First-principles data

HSE06 hybrid DFT gives a selenium-for-arsenic substitution (SeAs) (site 3 of 3) in trigonal Al6P2As3Sb [P3m1] (1 out of 12) a substitutional energy of 0.7 eV.
HSE06 hybrid DFT gives a lanthanum-for-actinium substitution (LaAc) in monoclinic K2AcBiSe4 [P2/m] (1 out of 4) a substitutional energy of -0.1 eV.
PET-OMat-S (machine-learned potential) gives Bi substituting for Co in Heusler Co2MnGa [Fm-3m] (1 in 16) a substitutional energy of 3.7 eV.
r²SCAN+rVV10 gives Cd substituting for Cr in Rb2CrH5 [P4/mmm] (1 in 4) (remark: not the ground state) a substitutional energy of 1.8 eV.
HSE06 hybrid DFT predicts that a nitrogen-for-oxygen substitution (NO) (next to 2 Ru) in tetragonal Ba2TiRuO6 [P4/mmm] (1 out of 18) (remark: doubtful: it includes the strain energy of another functional's geometry) has a substitutional energy of 1.8 eV.
MACE-MPA-0 (machine-learned potential) gives a cobalt-for-rhodium substitution (CoRh) (site 1 of 2) in cubic Ti6Rh7Al16 [Fm-3m] (1 out of 7) a substitutional energy of 0.8 eV.
HSE06 hybrid DFT predicts that a silver-for-strontium substitution (AgSr) in monoclinic SrWO4 (strontium tungstate) [C2/c] (1 out of 4) (remark: doubtful: it includes the strain energy of another functional's geometry) has a substitutional energy of 9.0 eV.
SOGGA gives a selenium-for-oxygen substitution (SeO) in CdI2-type nickel dioxide (1 out of 18) (remark: doubtful: it includes the strain energy of another functional's geometry) a substitutional energy of 0.9 eV.